Computed values

| Compound | Symmetry | Method | CIELAB lightness L* | Redness (a*) | b* (CIELAB color) | Chroma (C*ab) |
|---|---|---|---|---|---|---|
| HfPt₃Sc₂ | No. 71 | DFT-r2SCAN | 78 | -1 | 6 | 7 |
| Ag₂Mg₃Y₃ | No. 189 | DFT-r2SCAN | 82 | -2 | 9 | 9 |
| Hf₂In₃ | No. 83 | DFT-r2SCAN | 77 | 1 | -1 | 2 |
| GaPtSc | No. 62 | DFT-r2SCAN | 72 | 2 | 0.00 | 2 |
| BaGe₃Ni | No. 107 | DFT-r2SCAN | 78 | -1 | 3 | 3 |
| CLa₂NiPt | No. 123 | DFT-r2SCAN | 75 | -2 | 5 | 5 |
| CaRu₂Y₃ | No. 123 | DFT-r2SCAN | 75 | 2 | 8 | 8 |
| Pd₃PtSi₄Y₂ | No. 115 | DFT-r2SCAN | 76 | -1 | 10 | 10 |